Calculated properties

bare a-InGaZnO₄, reaction ZrCl4 → ZrCl3* + Cl* (dissociative adsorption), 1.16 nm² supercell; r²SCAN+rVV10 (remark: one patch of a glass that a learned potential made); ZPE(TS) − ZPE(adsorbed reactants): 0.00 eV; zero-point energy of the transition state relative to that of the isolated reactants: 0.04 eV; ΔZPE of adsorption prior to reaction: 0.04 eV; ZPVE correction to the reaction energy from separated reactants to the product: 0.04 eV
β-Ga2O3 in C2/m, Ti on Ga's site next to Zn on Ga's site, charge +1, spin 1/2, on the Ga site with 4 O at a mean 1.84 Å and the Ga site with 6 O at a mean 2.00 Å, about C1 symmetry, nucleus: Ga with 4 O at 1.81 to 1.91 Å, 1.91 Å from the atom with the most spin; hybrid DFT (HSE06) (remark: the isotropic part lacks core polarization); smallest-magnitude principal value of the ⁶⁹Ga hyperfine tensor: -62.5 MHz; gallium-69 hyperfine parameter along the principal axis of second-strongest coupling: -64.0 MHz; ⁶⁹Ga A-tensor eigenvalue of largest magnitude: -66.4 MHz
non-crystalline In–Ga–Zn oxide with [In]:[Ga]:[Zn] = 1:4:1, Zn atom (bonded to 5 O; 2.56 Å from the defect) at an O vacancy holding two H (charge +2; as one H on metal and a hydroxyl; the missing O was bonded to 3 Ga and 1 Zn; nearest metals Ga at 1.8 Å, Ga at 2.0 Å, Ga at 2.4 Å, Zn at 2.7 Å and Ga at 3.5 Å); DFT (r2SCAN) (remark: not checked against measurements; a learned potential made the glass; without the cell's charged background, about 0.2 eV higher per unit of positive charge; with the core hole its sign may differ); initial-state Zn 1s core-level binding energy shift relative to the Zn average in the defect-free film: -0.09 eV; initial-state ΔBE(Zn 1s) vs. the same atom without the defect: 0.32 eV
theta-Al₂O₃, magnesium at the aluminum position neighboring magnesium at the aluminum position (MgAl–MgAl), most stable geometry for each charge state; HSEsol (remark: the pair may not be bound; the supercell may bias an open shell's anisotropy; not checked against measurements); biaxial strain coefficient of the formation energy ((001) plane, tensile strain positive) in charge state -1, Fermi energy at the valence-band maximum: -243 meV/%; strain sensitivity of the charged-state formation energy at the VBM, q = -1, uniaxial tensile stress along [100], signed per unit tensile strain: -47 meV/%
the transition state of the gas-phase abstraction Hf(CH3O)4 + CH3 → Hf(CH3O)3(HCHO) + CH4, doublet path; ωB97X-D3(BJ); abs(ν_imag): 1676 cm⁻¹; Σq_Hirshfeld (atoms of reactant 1): 0.03 e; spin density summed over the first reactant's atoms: 0.47
Si-C bond breaking by HF₂⁻ in the water-solvated Si(OH)₃-CH₃ cluster model of a low-permittivity organosilicate, no further explicit waters, etchant at 1 mol/L, associative path; ωB97M-V/C-PCM//B3LYP-D4 (remark: this method missed its lab check; the change with temperature is unreliable; B3LYP-D4 and ωB97M-V disagree, so the saddle may be misplaced; with so few waters the barrier may be far off); per-bond log10 TST rate (rate in s⁻¹) for 1 M etchant at T = 80 °C: -9.2
prereaction complex for the ligand exchange WH₃F₃(g) + BH₃(g) → WH₄F₂(g) + BH₂F(g), spin multiplicity 1; ωB97X-D3(BJ); length of the W–F bond that is cleaved in the reaction: 1.82 Å; W-F Mayer bond order (bond broken by the reaction): 1.17; length of the B–H bond that is cleaved in the reaction: 1.28 Å; B-H Mayer bond order (bond broken by the reaction): 0.66; separation of the tungsten and hydrogen atoms between which the reaction forms a bond: 2.03 Å; W-H Mayer bond order (bond formed by the reaction): 0.23
monoclinic P21/c Hf₀.₇₅Zr₀.₂₅O₂ with 12.5% cation-site Sc doping and 3.12% of O sites vacant for charge compensation, fully relaxed, single Hf₂₁Zr₇Sc₄O₆₂ SQS; DFT (PBEsol) (remark: not checked against measurements); average ion-clamped dielectric constant ε∞: 4.94
GaMe3 adsorbed on AlN(10-10), with one OH on each top Al and one H on each top N, coverage 1.08 per nm², intact; r²SCAN+rVV10 in VASP (remark: not checked against measurements; the surface is metastable, as it has a lower form); adsorption energy E_ads (negative = exothermic): -0.98 eV
gaseous As(OH)(OiPr)2⁺, doublet, cation of: hydroxydiisopropoxyarsine; ωB97X-D3(BJ); Hirshfeld charge q(As): 0.69 e; Hirshfeld (stockholder) charge of coordinated OH: 0.02 e; least positive Hirshfeld charge on one isopropoxo ligand: 0.13 e; most positive Hirshfeld charge on one isopropoxo ligand: 0.16 e; Hirshfeld spin on As: 0.44; Hirshfeld spin on the coordinated OH group: 0.14
antiparallel bilayer of H-WTe2 on HfS2 midway between AbC AcA and AbC BaB stacking, stacking sequence read from the bottom up, capital letters denote anions, lattice-matched by strain; HSE06-D3(BJ) on r²SCAN+rVV10 geometries (remark: not checked against measurements; rough, as the gap is nearly or fully closed); ΔV (top vacuum − bottom vacuum): 35.1 mV
MgO in Fm3̄m, gallium at the magnesium position neighboring gallium at the magnesium position (GaMg–GaMg), charge +1, spin 1/2, about C2v symmetry, nucleus: Ga with 6 O at 2.07 to 2.27 Å, part of the defect and with the most spin; r²SCAN on HSE06 geometries (remark: this charge is never the stable one; the isotropic part lacks core polarization; in a test radical the isotropic part was over 25% off the all-electron value); isotropic hyperfine parameter a(⁶⁹Ga): 7484 MHz; ⁶⁹Ga anisotropic hyperfine parameter b (A∥ = a + 2b): 5.37 MHz
the transition state of the gas-phase abstraction CoH(PF3)4 + Cl → Co(PF3)4 + HCl, doublet path; ωB97X-V; r(Co–H) for the bond being broken: 1.56 Å; MBO of the breaking Co–H bond: 0.50; Cl···H separation in the nascent bond: 1.69 Å; Mayer bond order (MBO) of the Cl–H bond being formed: 0.36
non-crystalline In–Ga–Zn oxide with [In]:[Ga]:[Zn] = 2:1:2, O atom (bonded to 1 In, 1 Ga and 1 Zn; 3.01 Å from the defect) at interstitial H (charge +1; as a hydroxyl; nearest metals In at 2.6 Å, In at 2.7 Å, Ga at 2.7 Å, In at 2.8 Å and In at 3.0 Å); HSE06 on r²SCAN geometries (remark: such values missed their lab check; a learned potential made the glass; the sign means little, as η is near 1); C_Q (e²qQ/h) of ¹⁷O: -3.17 MHz
m-ZrO₂, hafnium at the zirconium position neighboring carbon at the oxygen position (HfZr–CO), charge -1, spin 1/2, on the O site with 4 Zr at a mean 2.21 Å, about C1 symmetry, nucleus: O with 1 Hf at 2.15 Å and 3 Zr at 2.19 to 2.26 Å, 2.69 Å from the atom with the most spin; r²SCAN on HSE06 geometries (remark: this charge is never the stable one; in a test radical the isotropic part was over 25% off the all-electron value); isotropic hyperfine interaction with the oxygen-17 nucleus: -11.1 MHz; ¹⁷O anisotropic HFCC A_aniso (A∥ = A_iso + 2A_aniso): -5.34 MHz
electron-impact ion-pair formation from gas-phase GaCl₂(NC₄H₈) giving GaCl(NC₄H₈)⁺ and Cl⁻, ligand: pyrrolidino; CCSD(T)//ωB97X-D3(BJ) (remark: not checked against measurements); thermochemical threshold at 0 K: 7.91 eV
ordered Hf₀.₅Zr₀.₅O₂ in Pc, interstitial hydrogen neighboring scandium at the hafnium position (Hᵢ–Sc_Hf), polar orthorhombic phase, Hf and Zr in alternate (001) planes, charge -1, spin 1/2, about C1 symmetry, nucleus: Sc with 7 O at 2.10 to 2.32 Å and 1 H at 2.36 Å, part of the defect, 3.77 Å from the atom with the most spin; DD-PBE0 on HSE06 geometries (remark: transition-metal guests' couplings missed their lab check; this charge is never the stable one); isotropic component of the ⁴⁵Sc hyperfine interaction: -3.32 MHz; axial ⁴⁵Sc HFC parameter b (A∥ = A_iso + 2b): -0.49 MHz
AlNi in Pm3̄m, rhenium diffusion by exchange with a vacancy, occupying the Ni lattice site, associated with a missing Ni atom; PBEsol on r²SCAN geometries (remark: not checked against measurements); impurity–vacancy binding energy (positive if attractive): 0.07 eV
thermal ALD of Ti₅Si₃ on Si/Ti-terminated Ti₅Si₃(0001) using TiF₄ and then SiH₄, doses: 10 Pa for 2 s then 100 Pa for 10 s, with 5 s purges; a mean-field microkinetic model on r²SCAN+rVV10//rev-vdW-DF2 (worse than guessing on published processes) (remark: this model missed its lab check; some by-products' volatility is assumed; no growth of Ti5Si3; that may be false, as this functional puts deposition too far uphill); net per-cycle Si growth at 200 °C: 0.015 atoms/nm²; net per-cycle Ti growth at 200 °C: 0.017 atoms/nm²
a shorted capacitor of wurtzite AlN (0001) between Pt(111) electrodes, 8 cation planes thick, fcc Pt strained to fit the film, abrupt single-domain model, with 2/3 N added for each outermost cation at its top interface, polarized toward the top interface, planes counted from the interface that the polarization points away from; r²SCAN+rVV10 (remark: not checked against measurements; an electrode reconstructed); average Bader charge of the cations in cation plane 1: 2.40 e; average Bader charge of the cations in cation plane 2: 2.40 e; average Bader charge of the cations in cation plane 3: 2.40 e; average Bader charge of the cations in cation plane 4: 2.40 e; average Bader charge of the cations in cation plane 5: 2.40 e; average Bader charge of the cations in cation plane 6: 2.40 e
bond scission in TiBr₄* yielding TiBr₃* + Br* on Al-terminated Al₃Ti(110) after adsorption of an additional 17.1 Al atoms nm⁻², surface cell area 1.4 nm²; harmonic transition-state theory on optB88-vdW//rev-vdW-DF2 (remark: the same calculation in rev-vdW-DF2 missed its lab check on clean surfaces' barriers; DFT didn't follow the whole path; may be too fast, as any rise to the separated fragments isn't counted); 200 °C forward rate constant, log10(k/s⁻¹): 11.9; 300 °C forward rate constant, log10(k/s⁻¹): 12.0; 400 °C forward rate constant, log10(k/s⁻¹): 12.0; log10 of the fraction of gas-phase collisions with the surface that lead to reaction at 300 °C: 0.0
the reaction CH3OH* → CH2OH* + H* on Ru(0001) precovered with 0.6 cymene per nm², 1.59 nm² cell, cymene: p-cymene; rev-vdW-DF2; transition-state C–H bond length for the bond being broken: 1.48 Å; modulus of the imaginary harmonic frequency of the transition structure on a rigid slab: 952 cm⁻¹; net QTAIM charge on the adsorbate in the transition state: -0.15 e; ZPE(TS) − ZPE(reactant state): -0.17 eV
zirconium adatom on gold (111); r²SCAN+rVV10 (remark: the adatom is metastable, as it's lower once it enters or rearranges the surface); nearest-neighbour distance to Au at the preferred adsorption site: 2.55 Å; adatom height at the lowest-energy site, relative to the outermost atom of the clean surface: 1.67 Å; net atomic charge from Bader analysis at the most stable site: 1.60 e; absolute value of the Hirshfeld-projected spin moment on the adatom, most stable site: 0.00 μ_B
(112̄0) face of GaN, otherwise bare, reaction N2H4(g) + Cl* → N2H3* + HCl(g) (exchange with a surface group; the molecule's H atom bonds to the surface group's Cl atom, and the rest of the molecule stays on the surface) at a surface Ga atom, adsorbate on an adjacent N: H, cell area: 1.14 nm²; r²SCAN+rVV10 (remark: its k-points omit Γ, so the gap may be too wide); calculated thin-slab band gap with surface states for the starting surface: 2.80 eV; calculated E_LUMO − E_HOMO of the thin slab after the step (surface states counted, any volatile product removed): 2.85 eV
one Cl atom on free-standing monolayer 1H-MoS2 with two S vacancies, one in each face and as close as they can be; r²SCAN+rVV10 (remark: r2SCAN+rVV10 missed the one such barrier measured; bonds of the sheet break open); ΔE‡ for passage through the sheet (from the landing site): 3.31 eV; transition-state energy ETS for penetration (isolated-atom reference): -0.44 eV; relative energy at the transition state for passing through the sheet (reference ½ Cl₂): 0.85 eV; energy relative to an adatom on the pristine sheet, at the transition state for passing through: 0.39 eV
reaction Mo(CH2CHCH2)Cp(CO)2* → Mo(CH2CHCH2)(CO)2* + (Cp)* on Mo(110) precovered with 11.4 O per nm², surface cell area 1.75 nm²; harmonic transition-state theory on RPBE//rev-vdW-DF2 (remark: the layer rearranges into a higher form than its reference, and a lower one may exist; the layer has a lower arrangement that the search missed; a lower path may have been missed; only an estimate, as no saddle converged; may be too fast, as any rise to the separated fragments isn't counted; DFT didn't follow the whole path; the reactant is unbound in this method, so this means little); 200 °C forward rate constant, log10(k/s⁻¹): -13.4; 300 °C forward rate constant, log10(k/s⁻¹): -8.3; 400 °C forward rate constant, log10(k/s⁻¹): -4.6
amorphous SiO2 with 4.1 OH per nm², band of the Si-O stretch of O bonded to Mo and Si (the lower in wavenumber of 2 such; one mode per cell) at the reacting site before the step O-H* + (O)2MoCl3* → (O)3MoCl2* + HCl (earlier: MoCl5 binds at O-H and loses Cl as HCl, then the grafted group loses Cl as HCl to another O-H), 1.5 nm² cell; DFT (PBEsol) (remark: such values missed their lab check in r2SCAN+rVV10; one small patch, and a learned potential made the glass; less sure, as it couples to atoms that were held); ν̃_harm: 813 cm⁻¹
non-crystalline In–Ga–Zn oxide with [In]:[Ga]:[Zn] = 2:1:1, In atom (bonded to 6 O; 3.90 Å from the defect) at two interstitial H from a split H2 (charge 0; as one H on metal and a hydroxyl; the metals nearest to either H are In at 1.7 Å, Zn at 2.5 Å, Ga at 2.6 Å, In at 2.6 Å and Ga at 3.0 Å); DFT (r2SCAN) (remark: such values missed their lab check, which had only other elements; a learned potential made the glass; the structure isn't a minimum in HSE06); ¹¹⁵In nuclear quadrupole coupling constant (C_Q): -114 MHz; asymmetry parameter η of the electric field gradient tensor: 0.57
substitutional Sc at a top-layer Al site of the Al/Ir-terminated IrAl(110) surface; RPBE on rescaled rev-vdW-DF2 geometries (remark: the same calculation in rev-vdW-DF2 missed its lab check on pure metals); E_sub (Sc replacing Al, solid Sc and Al as references): -0.49 eV; ΔE_seg (this site minus the equivalent site at 4.4 Å depth): -0.56 eV
single palladium adatom on a bare ZrN(100) surface; r²SCAN+rVV10 (remark: this method missed its lab check on barriers; the program warned about an electronic state); hopping barrier along the easiest diffusion direction: 0.185 eV
one Zn atom filling a single Si vacancy in the uppermost plane of the Ni/Si-terminated NiSi (010) facet, indexed with b < a < c; r²SCAN+rVV10 on rescaled rev-vdW-DF2 geometries (remark: the same calculation in rev-vdW-DF2 missed its lab check on pure metals); E_sub (Zn replacing Si, solid Zn and Si as references): 0.24 eV; ΔE_seg (this site minus the equivalent site at 5.0 Å depth): -0.46 eV
CH₂CH₂OH_ad on the rhodium (111) facet already bearing Cp ligands at a surface density of 1.9 nm⁻², surface cell area 1.57 nm²; optB88-vdW//rev-vdW-DF2 (remark: the same calculation in rev-vdW-DF2 missed its lab check on clean surfaces; the clean surface's cell may differ in width); ΔE_ads relative to the clean surface (positive = weaker adsorption): 0.11 eV